DFT results

Task: estimate the TASK result for interstitial C near the interface of SiO2 on 4H-SiC(1-100) (1.0 Å into the amorphous SiO2 from interface 1, bonded to 1 C + 1 O at charge +2, bonded to 1 O at charge -2) (remark: one site in one model; shallow levels aren't counted; includes a wider rearrangement of the stack; its rebonding leaves an atom further out short of a bond).
Answer: favoured charge state with the Fermi energy at the 4H-SiC VBM 1 e and stable charge state at the CBM of 4H-SiC -1 e